Computed values

Formula & Space group & Functional & Result & experiment \\
\hline
In$_{5}$Se$_{8}$ & P$\bar{4}$2m & r2SCAN+rVV10 & shear modulus 12 GPa; Young's modulus 31 GPa & - \\
Sc$_{4}$SeS$_{5}$ & C2/m & r2SCAN+rVV10 & density 3.19 g/cm³; energy above competing phases 97 meV/atom; cohesive energy 5.57 eV/atom & - \\
LuSc$_{3}$Mn$_{4}$Si$_{4}$ & Pm & r2SCAN+rVV10 & plasma frequency along a 1.25 eV; plasma frequency along b 1.76 eV; plasma frequency along c 1.32 eV; highest plasma frequency of any direction 1.76 eV; excess of the majority spin's squared plasma frequency over the minority's 0 eV² & - \\
Sc$_{4}$Ga$_{4}$O$_{11}$ & P1 & AMSET without the carriers' screening of phonons (r2SCAN's bands fitted to HSE06's, with spin-orbit coupling) & share of polar phonons in the pure crystal's scattering of electrons at 900 K 92 %; ratio of the best axis's peak power factor with electrons at 900 K by AMSET to the worst axis's at that doping 41.1; peak power factor with electrons at 900 K by AMSET along the best axis 6.9 μW/(cm K²); conductivity with 10¹⁹ electrons per cm³ at 900 K by AMSET 3 S/cm; mobility with 10¹⁹ electrons per cm³ at 900 K by AMSET 2 cm²/(V s) & - \\
Cs2Li2GeO4 & P-1 & DFT-HSE06 & theoretical band gap 5.32 eV & - \\
Pb$_{2}$SeS & R$\bar{3}$m & DFT-r2SCAN & formation energy -0.67 eV/atom & - \\
α-Ga$_{4}$GeO$_{8}$ & C2/m & r2SCANh & theoretical band gap 4.10 eV & - \\
HfTiO$_{4}$ & P2$_{1}$2$_{1}$2 & r2SCANh & theoretical least direct gap 4.04 eV; theoretical band gap with spin-orbit coupling 4.03 eV; density 7.20 g/cm³; energy above competing phases 47 meV/atom & HfTiO4 (Pbcn): density = 7.21 g/cm³; HfTiO4 (orthorhombic, Pbcn): optical gap = 3.42 eV (nanostructure, nanocrystalline sputtered film, allowed indirect transition, optical transmission) \\
pyrite-type CdSe$_{2}$ & Pa$\bar{3}$ & derived from AMSET without the carriers' screening of phonons (r2SCAN's bands fitted to HSE06's, with spin-orbit coupling), and from the phonons' Boltzmann equation (r2SCAN+rVV10) & peak figure of merit with electrons at 300 K for the calculated lattice 0.2029 & - \\
LaAgTe$_{2}$(110) slab & P2$_{1}$/c & DFT-r2SCAN & surface energy 0.42 J/m2 & - \\
delta-TaN & Fm$\bar{3}$m & r2SCAN, intrinsic part, bands filled at 300 K & spin Hall conductivity in r2SCAN with the spin along its own flow 0 ħ/e S/cm; spin Hall conductivity in r2SCAN -272 ħ/e S/cm & - \\
Ag$_{2}$BeSiTe$_{4}$ & I$\bar{4}$ & phonons at Γ and the response to a field (r2SCAN+rVV10) & static permittivity, as AMSET was given it 10.6; polar phonon's effective energy 25 meV & - \\
RbNaTiO$_{3}$ & C2/c & DFT-HSE06 & volume 15.0 Å³/atom & - \\
Y3Pd20P6 & Fm-3m & DFT-r2SCAN & volume 15.6 Å³/atom & - \\
Zr$_{8}$Al & I4/mmm & DFT-r2SCAN & formation energy -0.09 eV/atom & - \\
ScMn$_{2}$SiC & Cmcm & DFT-r2SCAN & bulk modulus 156 GPa & - \\